Calculated properties

At the HSE06 (relaxed in HSE06) + transition-state theory with r2SCAN prefactors level, interstitial H in amorphous In-Ga-Zn oxide (In:Ga:Zn = 5:1:6) (162-atom sample no. 1) (remark: a learned potential made the glass; the activation energy is too high, to judge by measurements) shows a log10 of the diffusion pre-exponential factor D0 in cm²/s, charge state +1, 100 to 400 °C of -0.9.
At the r2SCAN + transition-state theory level, interstitial H in amorphous Ga-Zn oxide (Ga:Zn = 1:5) (150-atom sample no. 7) (remark: a learned potential made the glass; the activation energy is too high, to judge by measurements) shows a log10 of the diffusion pre-exponential factor D0 in cm²/s, charge state +1, 100 to 400 °C of -0.9.